Computed values

When a Si dangling bond (backed by three C) with added OH near the interface of SiO2 on the polar faces of 4H-SiC (at a depth of 0.8 Å in 4H-SiC, measured from interface 1 between its Si face (0001) and SiO2) is calculated with r2SCAN meta-GGA (remark: one site in one model; the site was built around H, so may be tight; a lower structure may be missing; not checked against measurements), the E_bind (>0 = bound) relative to free OH•, charge 0 before and after is 4.81 eV, the binding energy (positive if bound) relative to a free OH radical (Fermi level at the VBM of 4H-SiC) is 3.55 eV, the binding energy (positive if bound) relative to a free OH radical (Fermi level at mid-gap of 4H-SiC) is 4.81 eV and the binding energy (positive if bound) relative to a free OH radical (Fermi level at the CBM of 4H-SiC) is 4.81 eV.
We ran r2SCAN meta-GGA on a Si dangling bond (backed by two Si and one Ge) with added OH near the interface of HfO2/SiO2 on Si0.75Ge0.25(001) strained to Si (Si0.75Ge0.25 side, 0.5 Å from interface 1, i.e. the upper (001) face of Si0.75Ge0.25 meeting SiO2) (remark: one site in one model; the site was built around H, so may be tight; a lower structure may be missing; not checked against measurements) and found that its E_bind (>0 = bound) relative to free OH•, charge 0 before and after is 4.74 eV, its binding energy (positive if bound) relative to a free OH radical (Fermi level at the VBM of Si0.75Ge0.25) is 4.74 eV, its binding energy (positive if bound) relative to a free OH radical (Fermi level at mid-gap of Si0.75Ge0.25) is 4.74 eV and its binding energy (positive if bound) relative to a free OH radical (Fermi level at the CBM of Si0.75Ge0.25) is 4.51 eV.
We ran HISS on a Ga dangling bond (backed by three N) with added OH near the interface of Al2O3 on Al0.25Ga0.75N(0001) (depth 0.8 Å in the Al0.25Ga0.75N, Ga-polar (0001) face against Al2O3, interface 1) (remark: one site in one model; the site was built around H, so may be tight; a lower structure may be missing; the passivant also bonds to other atoms; not checked against measurements) and found that its E_bind (>0 = bound) relative to free OH•, charge 0 before and after is 4.52 eV, its binding energy (positive if bound) relative to a free OH radical (Fermi level at the VBM of Al0.25Ga0.75N) is 1.04 eV, its binding energy (positive if bound) relative to a free OH radical (Fermi level at mid-gap of Al0.25Ga0.75N) is 3.34 eV and its binding energy (positive if bound) relative to a free OH radical (Fermi level at the CBM of Al0.25Ga0.75N) is 3.92 eV.
We ran HISS on a Si dangling bond (backed by two Si and one O) with added OH near the interface of HfO2/SiO2 on Si(001) (0.6 Å deep in Si, interface 1, top SiO2/Si(001) interface) (remark: one site in one model; the site was built around H, so may be tight; a lower structure may be missing; not checked against measurements) and found that its E_bind (>0 = bound) relative to free OH•, charge 0 before and after is 4.93 eV, its binding energy (positive if bound) relative to a free OH radical (Fermi level at the VBM of Si) is 4.43 eV, its binding energy (positive if bound) relative to a free OH radical (Fermi level at mid-gap of Si) is 4.93 eV and its binding energy (positive if bound) relative to a free OH radical (Fermi level at the CBM of Si) is 4.93 eV.
We ran HSE06 hybrid DFT on a Ge dangling bond (backed by two Ge and one O) with added OH near the interface of HfO2 on Ge(001) (in the germanium layer, 0.3 Å away from interface 2 with HfO2, bottom (001) face) (remark: one site in one model; the site was built around H, so may be tight; a lower structure may be missing; the passivant also bonds to other atoms; includes a wider rearrangement of the stack; not checked against measurements) and found that its E_bind (>0 = bound) relative to free OH•, charge 0 before and after is 3.94 eV, its binding energy (positive if bound) relative to a free OH radical (Fermi level at the VBM of Ge) is 3.94 eV, its binding energy (positive if bound) relative to a free OH radical (Fermi level at mid-gap of Ge) is 3.63 eV and its binding energy (positive if bound) relative to a free OH radical (Fermi level at the CBM of Ge) is 3.30 eV.
When an As dangling bond (backed by one As, one Ga and one In) with added OH near the interface of Al2O3 on As-terminated In0.5Ga0.5As(001) (in the In0.5Ga0.5As, 0.9 Å away from interface 1 with Al2O3, top (001) face, arsenic termination) is calculated with HSE06 hybrid DFT (remark: one site in one model; the carrier is trapped on other atoms nearby; the site was built around H, so may be tight; a lower structure may be missing; the passivant also bonds to other atoms; a nearby site is lower; a lower state of another sort isn't counted; not checked against measurements), the E_bind (>0 = bound) relative to free OH•, charge 0 before and after is 3.39 eV.
When a Si dangling bond (backed by three Si, a model of the Pb1 centre) with added OH near the interface of Si4O5N2 on a Si(001) substrate (z = 1.1 Å into Si, with z = 0 at interface 2) is calculated with HISS (remark: one site in one model; the site was built around H, so may be tight; a lower structure may be missing; not checked against measurements), the E_bind (>0 = bound) relative to free OH•, charge 0 before and after is 4.20 eV, the binding energy (positive if bound) relative to a free OH radical (Fermi level at the VBM of Si) is 3.98 eV, the binding energy (positive if bound) relative to a free OH radical (Fermi level at mid-gap of Si) is 4.20 eV and the binding energy (positive if bound) relative to a free OH radical (Fermi level at the CBM of Si) is 4.20 eV.
When a Si dangling bond (backed by two N and one O) with added OH near the interface of Si2N2O on Si(001) (3.5 Å deep in a-Si2N2O, measured from interface 1) is calculated with r2SCAN meta-GGA (remark: one site in one model; the site was built around H, so may be tight; a lower structure may be missing; not checked against measurements), the E_bind (>0 = bound) relative to free OH•, charge 0 before and after is 5.59 eV, the binding energy (positive if bound) relative to a free OH radical (Fermi level at the VBM of Si) is 5.59 eV, the binding energy (positive if bound) relative to a free OH radical (Fermi level at mid-gap of Si) is 5.59 eV and the binding energy (positive if bound) relative to a free OH radical (Fermi level at the CBM of Si) is 5.59 eV.
When a Si dangling bond (backed by three Si) with added OH near the interface of HfO2 on Si(001) (0.6 Å deep in Si, interface 1, top HfO2/Si(001) interface) is calculated with r2SCAN meta-GGA (remark: one site in one model; the site was built around H, so may be tight; a lower structure may be missing; not checked against measurements), the E_bind (>0 = bound) relative to free OH•, charge 0 before and after is 4.35 eV, the binding energy (positive if bound) relative to a free OH radical (Fermi level at the VBM of Si) is 4.35 eV, the binding energy (positive if bound) relative to a free OH radical (Fermi level at mid-gap of Si) is 4.35 eV and the binding energy (positive if bound) relative to a free OH radical (Fermi level at the CBM of Si) is 4.22 eV.